| Crystal | Theory | Remark | Reaction energy relative to isolated adsorbed species, without coadsorbate interactions [eV] |
|---|---|---|---|
| surface reaction cyclo[C(CHCH)CCCHCHCH](ads) → cyclo[C(CHC)CCCHCHCH](ads) + H(ads) on Mo(321) | r2SCAN+rVV10//rev-vdW-DF2 | not checked against measurements | -0.57 |